First-principles data

TiMoN2 in P-6m2, (11-20) facet, film thickness 8.6 Å by PET-OMAD-S (machine-learned potential) → surface energy γ 2.27 J m-2
MgZn2O3 in C2, (100) facet, film thickness 9.7 Å by rigid-ion Morse (force field) → surface energy γ 1.29 J m-2
AlGaP2 in Pmmn, (001) surface, 7.2 Å film by DFT-LDA → surface energy γ 0.71 J m-2
B2 YCu, (110) facet, film thickness 9.7 Å by PW91 (remark: doubtful: it includes the strain energy of another functional's geometry) → surface energy γ 1.26 J m-2